First-principles data

MoN₆TaW₄ [P3m1, No. 156], neutral W vacancy defect (site 3 of 4), 48-atom supercell, referenced to the pure elements / r²SCAN+D3(BJ) / ΔEf: 1.21 eV
CaMnO₄Sr [I4mm, No. 107], neutral Sr vacancy defect, 28-atom supercell, referenced to the pure elements / DFT (PBEsol) / ΔEf: 7.95 eV
CoSn₂Zr₆ [P6̄2m, No. 189], neutral antisite Zr on the Sn sublattice, 27-atom supercell, referenced to the pure elements / MACE-MPA-0 (machine-learned potential) / ΔEf: 2.11 eV
OsRuTe₄ [P2/m, No. 10], neutral Os interstitial, 24-atom supercell, referenced to the pure elements / SevenNet-0 (machine-learned potential) / ΔEf: 1.60 eV
Al₃As₅Ga₃P [Pm, No. 6], neutral Ga vacancy defect (next to 3 As and 1 P), 24-atom supercell, referenced to the pure elements / MACE-MPA-0 (machine-learned potential) / ΔEf: 3.06 eV
lithium arsenide [P6₃/mmc, No. 194], neutral Li interstitial, As-rich case, periodic cell with 24 atoms / MACE-MPA-0 (machine-learned potential) / ΔEf: 1.09 eV
PdPt₃Si₄Zr₂ [P4̄m2, No. 115], neutral Pd interstitial, 40-atom supercell, referenced to the pure elements / MS1 (remark: doubtful: it includes the strain energy of another functional's geometry) / ΔEf: 2.01 eV
Cu₄K₂Se₉Y₄ [C2/m, No. 12], neutral Cu interstitial, 38-atom supercell, referenced to the pure elements / DFT-LDA (remark: doubtful: it includes the strain energy of another functional's geometry) / ΔEf: 1.10 eV